Computed values

## ordered Hf0.875Ti0.125O2 (No. 1), substitutional aluminum impurity at the titanium site (Al(Ti)), at the defect's most favorable μ limit
r²SCAN with HSE06 band edges results
formation energy at the VBM for charge state +2: 0.99 eV
formation energy at the VBM for charge state 0: 1.99 eV
formation energy at the VBM for charge state -1: 3.02 eV

## BaZn2Si2O7 (Cmcm)
r2SCAN meta-GGA results
energy above the convex hull: 0.0 meV per atom
cohesive energy (E_coh): 5.53 eV/atom
calculated density: 4.31 g/cm^3

## NaBS2 (No. 167), hydrogen interstitial (H(i)), at the defect's most favorable μ limit
r²SCAN with HSE06 band edges results
formation energy at the VBM for charge state +1: -0.01 eV
formation energy at the VBM for charge state -1: 3.00 eV

## orthorhombic Y2TiO5 (No. 62), substitutional chlorine impurity at the oxygen site (Cl(O)), 4c position, (x, y, z) = (0.49, 0.25, 0.11), growth chemical potentials minimizing the defect's E_form
r²SCAN with HSE06 band edges results
remark: further charges may be stable
formation energy for EF in the middle of the band gap: 0.07 eV